Rb2NaLiS2 in P-4m2, tetragonal was studied in PBEsol, where its ΔHf equals -1.14 eV per atom.